Computed values

triclinic Sn6H16O4P2 (P-1, no. 2), -0.75% equibiaxial strain in (100); r2SCAN+D3(BJ); me*: 0.54 m₀
cubic NaTaO3; DFT-r2SCAN (remark: doubtful); me*: 0.42 m₀
rhombohedral Pb5S2SeTe2 (R-3m, no. 166); TPSS (remark: doubtful); me*: 0.14 m₀
monoclinic Zn4SeTe2S (Cm, no. 8); optB88-vdW; me*: 0.11 m₀